Computed values

[r2SCAN] ScCrF₆ (No. 225): volume per atom = 15.0 Å3/atom